Formula & Space group & Theory & Remark & Mixing energy relative to HfO$_2$ and ZrO$_2$ in the Pbca structure [meV/atom] \\
\hline
ordered Hf$_{0.125}$Zr$_{0.875}$O$_2$ & P1 & DFT (LDA) & doubtful: it includes the strain energy of another functional's geometry & 0.181 \\